{"compound": "amorphous Al2O3 with 7.2 OH per 100 Å² of surface", "system": "reaction O-H* + MoF6 → O-MoF5* + HF at a full inhibitor layer of ethanol (bound by EtOH + OH* → C2H5O* + H2O; 5.4 per nm²), A = 1.11 nm² per cell", "method": "rev-vdW-DF2//r²SCAN+rVV10", "remark": "not checked against measurements; from a constrained structure, not a true saddle; one patch of a glass that a learned potential made; the slab has a lower form", "energy of the transition state with respect to the separated reactants [eV]": 0.26, "energy barrier with respect to the adsorbed state [eV]": 0.58, "ΔETS, inhibited minus uninhibited surface, each at its best site [eV]": 1.10}
{"compound": "amorphous Si3N4 with 4.3×10¹⁴ cm⁻² NH2 and 4.3×10¹⁴ cm⁻² NH", "system": "reaction [C6H4N3]* + Hf(NMe2)4 → NMe2* + [C6H4N3]Hf(NMe2)3 (Hf(NMe2)4 = tetrakis(dimethylamido)hafnium) at a full inhibitor layer of benzotriazole (bound by benzotriazole + NH2* → C6H4N3* + NH3; 3.4 per nm²), A = 1.16 nm² per cell", "method": "optB88-vdW//r²SCAN+rVV10", "remark": "not checked against measurements; from a constrained structure, not a true saddle; its edge-sharing tetrahedra may be unusually reactive; one patch of a glass that a learned potential made; the slab has a lower form", "energy of the transition state with respect to the separated reactants [eV]": 2.24, "energy barrier with respect to the adsorbed state [eV]": 3.19}
{"compound": "clean copper (111) surface", "system": "reaction MoO2Cl2 → MoO2Cl* + Cl* at a full inhibitor layer of acetic acid (bound by AcOH → C2H3O2* + ½ H2; 6.7 per nm²), A = 1.48 nm² per cell", "method": "optB88-vdW//r²SCAN+rVV10", "remark": "not checked against measurements; from a constrained structure, not a true saddle; the inhibitors move aside, over an unknown barrier; the top may be a constrained point on the way into the layer", "energy of the transition state with respect to the separated reactants [eV]": 0.02, "ΔETS, inhibited minus uninhibited surface, each at its best site [eV]": 0.81}
{"compound": "amorphous SiO2 with 4.1 OH per 100 Å² of surface", "system": "reaction O-H* + HfCl4 → O-HfCl3* + HCl at a full inhibitor layer of butanoic acid (bound by nPrCOOH + OH* → C4H7O2* + H2O; 3.4 per nm²), A = 1.45 nm² per cell", "method": "rev-vdW-DF2//r²SCAN+rVV10", "remark": "not checked against measurements; from a constrained structure, not a true saddle; one patch of a glass that a learned potential made; the slab has a lower form", "energy of the transition state with respect to the separated reactants [eV]": 0.62, "energy barrier with respect to the adsorbed state [eV]": 1.98, "ΔETS, inhibited minus uninhibited surface, each at its best site [eV]": 1.09}
{"compound": "clean ruthenium (0001) surface", "system": "reaction Hf(NMe2)4 → C8H23HfN4* + H* (by C-H scission; Hf(NMe2)4 = tetrakis(dimethylamido)hafnium) at a full inhibitor layer of trimethoxy(propyl)silane (bound by Si(nPr)(OMe)3 → SiC6H15O3* + ½ H2; 1.9 per nm²), less one molecule per cell,, A = 1.57 nm² per cell", "method": "rev-vdW-DF2//r²SCAN+rVV10", "remark": "not checked against measurements; an unconfirmed saddle", "energy of the transition state with respect to the separated reactants [eV]": -1.17, "energy barrier with respect to the adsorbed state [eV]": 0.25, "ΔETS, inhibited minus uninhibited surface, each at its best site [eV]": 1.67}
{"compound": "amorphous HfO2 with 6.7 OH per 100 Å² of surface", "system": "reaction [C4H10O3P]H* + HfI4 → [C4H10O3P]HfI3* + HI at a full inhibitor layer of butylphosphonic acid (bound by BuPO3H2 + OH* → PC4H10O3* + H2O; 3.3 per nm²), A = 1.19 nm² per cell", "method": "rev-vdW-DF2//r²SCAN+rVV10", "remark": "not checked against measurements; one patch of a glass that a learned potential made; the top may be a constrained point on the way into the layer", "energy of the transition state with respect to the separated reactants [eV]": -0.20}
{"compound": "bare W(110)", "system": "reaction Hf(NO3)4 → HfN4O12* (with its ring open) at a full inhibitor layer of aniline (bound by aniline → C6H6N* + ½ H2; 2.0 per nm²), 1.48 nm² cell", "method": "optB88-vdW//r²SCAN+rVV10", "remark": "not checked against measurements; from a constrained structure, not a true saddle", "energy of the transition state with respect to the separated reactants [eV]": -3.89}
{"compound": "pristine TiN(100)", "system": "reaction Ru(chd)(CO)3 → C9H7O3Ru* + H* (by C-H scission, on the surface's metal atoms; Ru(chd)(CO)3 = tricarbonyl(1,3-cyclohexadiene)ruthenium) at a full inhibitor layer of pyridine (bound by pyridine → C5H4N* + ½ H2; 4.5 per nm²), A = 1.78 nm² per cell", "method": "rev-vdW-DF2//r²SCAN+rVV10", "remark": "not checked against measurements; from a constrained structure, not a true saddle", "energy of the transition state with respect to the separated reactants [eV]": 3.22, "ΔETS, inhibited minus uninhibited surface, each at its best site [eV]": 3.08}